Calculations on Rb2CaBrClI2 (space group Immm) with r2SCAN (remark: doubtful: the cell and its end members may not have kept one structure) yield a mixing enthalpy with respect to I4/mmm Rb2CaCl2I2 and I4/mmm Rb2CaBr2I2 of 0.712 meV per atom.